We ran r2SCAN0 on the neutral Po vacancy in Ba$_{2}$PoMnO$_{6}$ (space group Fm$\bar{3}$m, cubic) (40-atom host supercell) (remark: not the ground state; doubtful) and found that its total spin magnetic moment of the cell is 8 μ_B.
When Bi substituting for Te (site 2 of 2) in CaIn$_{2}$Te$_{4}$ (space group Cccm, orthorhombic) (sublattice concentration 1/16) is calculated with LDA, the total spin magnetic moment of the cell is 1 μ_B and the largest local spin magnetic moment μ$_{spin}$ is 0.643 μ_B.
When Fe substituting for Cu in stannite Cu$_{2}$CdGeSe$_{4}$ (sublattice concentration 1/8) is calculated with PBEsol+U (remark: doubtful: the moment doesn't fit the electron count, so bands are partly filled on this k-mesh), the total spin magnetic moment of the cell is 3.378 μ_B and the largest local spin magnetic moment μ$_{spin}$ is 3.267 μ_B.
We ran PBEsol+D3(BJ) on a neutral Cl vacancy in CsClF2 (space group Pnnm) (32-atom cell) and found that its total spin magnetic moment of the cell is 0.995 μ_B and its largest local spin magnetic moment μ$_{spin}$ is 0.290 μ_B.
We ran HSE06 on Ge substituting for P in hexagonal LaPO$_{4}$ (sublattice concentration 1/6) and found that its total spin magnetic moment of the cell is 1 μ_B and its largest local spin magnetic moment μ$_{spin}$ is 0.196 μ_B.
When vanadium substituting for Sr in Sr$_{2}$CuO$_{3}$ (space group Immm, orthorhombic) (sublattice concentration 1/10) is calculated with vdW-DF-C09, the total spin magnetic moment of the cell is 0.001 μ_B and the largest local spin magnetic moment μ$_{spin}$ is 0.001 μ_B.
We ran LDA on Pt substituting for B in BN (space group F-43m) (1 in 27) (remark: doubtful: the moment doesn't fit the electron count, so bands are partly filled on this k-mesh) and found that its total spin magnetic moment of the cell is 0.653 μ_B and its largest local spin magnetic moment μ$_{spin}$ is 0.166 μ_B.
When a neutral native F interstitial in NaInTiF$_{6}$ (space group P312, trigonal) (27-atom host supercell) is calculated with GGA-PBEsol, the total spin magnetic moment of the cell is 1 μ_B and the largest local spin magnetic moment μ$_{spin}$ is 0.193 μ_B.
We ran r²SCAN on Ra substituting for Rb in RbTlS (space group R3m, rhombohedral) (sublattice concentration 1/12) and found that its total spin magnetic moment of the cell is 1 μ_B and its largest local spin magnetic moment μ$_{spin}$ is 0.094 μ_B.
When Gd substituting for Bi (6-fold site) in BiNbO4 (space group P-1) (1 in 4) is calculated with TM, the total spin magnetic moment of the cell is 7 μ_B and the largest local spin magnetic moment μ$_{spin}$ is 6.749 μ_B.
We ran SCAN on Sr substituting for Rb (next to 3 Bi and 6 K) in Rb$_{2}$K$_{4}$SbBi (space group P$\bar{6}$m2, hexagonal) (doped with 25% strontium) and found that its total spin magnetic moment of the cell is 0.920 μ_B and its largest local spin magnetic moment μ$_{spin}$ is 0.079 μ_B.
We ran LDA on Ga substituting for Al (13-fold site) in Mn$_{3}$Al$_{9}$Si (space group P6$_{3}$/mmc, hexagonal) (sublattice concentration 1/18) (remark: doubtful: the moment doesn't fit the electron count, so bands are partly filled on this k-mesh) and found that its total spin magnetic moment of the cell is 5.04 μ_B and its largest local spin magnetic moment μ$_{spin}$ is 0.928 μ_B.
We ran r²SCAN on Sn substituting for Sb (next to 1 Al and 3 In) in InAlAsSb (space group R3m, rhombohedral) (sublattice concentration 1/8) (remark: doubtful: the moment doesn't fit the electron count, so bands are partly filled on this k-mesh) and found that its total spin magnetic moment of the cell is 0.556 μ_B and its largest local spin magnetic moment μ$_{spin}$ is 0.089 μ_B.
We ran HSE06 on a neutral native Fr interstitial in FrAt (space group Pm$\bar{3}$m, cubic) (32-atom host supercell) (remark: doubtful) and found that its total spin magnetic moment of the cell is 1 μ_B.
When Ti substituting for Al in In$_{4}$AlSb$_{5}$ (space group I$\bar{4}$, tetragonal) (sublattice concentration 1/4) is calculated with DSH, the total spin magnetic moment of the cell is 1 μ_B.
When Au substituting for Se (site 2 of 2) in SeO$_{2}$ (space group Pmc2$_{1}$, orthorhombic) (sublattice concentration 1/8) is calculated with LDA, the total spin magnetic moment of the cell is 1 μ_B and the largest local spin magnetic moment μ$_{spin}$ is 0.288 μ_B.
We ran vdW-DF on the neutral Ba vacancy in BaAl$_{2}$O$_{4}$ (space group Ama2, orthorhombic) (42-atom host supercell) and found that its total spin magnetic moment of the cell is 2 μ_B and its largest local spin magnetic moment μ$_{spin}$ is 0.287 μ_B.
We ran MS2 on Ca substituting for Y in Y2WO6 (space group P42/mnm) (1 in 8) (remark: doubtful: the k-mesh, or the interpolation on it, may be too coarse) and found that its total spin magnetic moment of the cell is 0.922 μ_B and its largest local spin magnetic moment μ$_{spin}$ is 0.064 μ_B.
When Co substituting for In (site 2 of 2) in epsilon-InSe (space group P$\bar{6}$m2, hexagonal) (sublattice concentration 1/16) is calculated with BEEF-vdW, the total spin magnetic moment of the cell is 1.999 μ_B and the largest local spin magnetic moment μ$_{spin}$ is 1.913 μ_B.
When P substituting for O (next to 2 Ge) in Ba$_{2}$CuGe$_{2}$O$_{7}$ (space group P$\bar{4}$2$_{1}$m, tetragonal) (sublattice concentration 1/28) is calculated with r2SCAN+rVV10, the total spin magnetic moment of the cell is 5 μ_B and the largest local spin magnetic moment μ$_{spin}$ is 0.682 μ_B.
When the neutral Gd vacancy in GdSF (space group P4/nmm, tetragonal) (24-atom host supercell) is calculated with GGA-PBEsol (remark: doubtful), the total spin magnetic moment of the cell is 46.44 μ_B and the largest local spin magnetic moment μ$_{spin}$ is 6.870 μ_B.
When Al substituting for Cu in chalcopyrite CuBSe$_{2}$ (sublattice concentration 1/10) is calculated with r2SCAN+D3(BJ), the total spin magnetic moment of the cell is 1.926 μ_B and the largest local spin magnetic moment μ$_{spin}$ is 0.302 μ_B.
We ran r2SCAN+rVV10 on Co substituting for Se (site 1 of 3) in HfSe$_{3}$ (space group P2$_{1}$/m, monoclinic) (sublattice concentration 1/24) (remark: doubtful: the moment doesn't fit the electron count, so bands are partly filled on this k-mesh) and found that its total spin magnetic moment of the cell is 2 μ_B and its largest local spin magnetic moment μ$_{spin}$ is 1.867 μ_B.
When Mn substituting for Mg in MgMoN$_{2}$ (space group P6$_{3}$/mmc, hexagonal) (doped with 5.56% manganese) is calculated with r2SCAN-L, the total spin magnetic moment of the cell is 4.999 μ_B and the largest local spin magnetic moment μ$_{spin}$ is 4.172 μ_B.
When vanadium substituting for Mn in tetragonal MnN (sublattice concentration 1/16) is calculated with HISS (remark: doubtful), the total spin magnetic moment of the cell is 2.194 μ_B.
We ran LDA on a neutral Sb antisite on the In site (site 3 of 5) in In$_{5}$P$_{2}$Sb$_{3}$ (space group Cm, monoclinic) (40-atom host supercell) (remark: doubtful) and found that its total spin magnetic moment of the cell is 0.129 μ_B and its largest local spin magnetic moment μ$_{spin}$ is 0.033 μ_B.
When Fe substituting for Mn (site 2 of 3) in Mn$_{3}$WO$_{6}$ (space group R3, rhombohedral) (sublattice concentration 1/12) is calculated with GGA-PBEsol, the total spin magnetic moment of the cell is 19 μ_B and the largest local spin magnetic moment μ$_{spin}$ is 3.965 μ_B.
We ran rVV10 on the neutral Al vacancy in zinc blende AlAs (54-atom host supercell) (remark: doubtful: the moment doesn't fit the electron count, so bands are partly filled on this k-mesh) and found that its total spin magnetic moment of the cell is 1.248 μ_B and its largest local spin magnetic moment μ$_{spin}$ is 0.108 μ_B.
We ran r2SCAN+D4 on Zn substituting for Cu in CuF$_{3}$ (space group P6$_{3}$22, hexagonal) (sublattice concentration 1/6) and found that its total spin magnetic moment of the cell is 1 μ_B and its largest local spin magnetic moment μ$_{spin}$ is 1.131 μ_B.
When Ca substituting for Nb in LiNbO2 (space group P63/mmc) (1 in 8) is calculated with r2SCAN+D3(BJ)-ATM, the total spin magnetic moment of the cell is 2.938 μ_B and the largest local spin magnetic moment μ$_{spin}$ is 0.425 μ_B.
We ran GGA-PBEsol on a calcium dopant on a barium site (CaBa) in Ba2LaRuO6 (space group R-3, #148) (1/6 substitution) (remark: not the ground state) and found that its total spin magnetic moment of the cell is 9 μ_B and its largest local spin magnetic moment μ$_{spin}$ is 1.661 μ_B.
When N substituting for O (5-fold site) in Na$_{2}$AuCoO$_{4}$ (space group Amm2, orthorhombic) (sublattice concentration 1/16) is calculated with GGA-PBEsol (remark: not the ground state), the total spin magnetic moment of the cell is 9 μ_B and the largest local spin magnetic moment μ$_{spin}$ is 1.675 μ_B.